ScTiO3 [R-3c] / DFT (PBEsol) / volume: 11 Å³/atom
ZnBi2TiO6 [P4mm] / DFT (PBE) / volume: 14 Å³/atom